Simulation summary

r2SCAN meta-GGA predicts that the Zr4Ge3Si5(001) surface (space group Amm2) has a surface energy of 1.43 J/m2.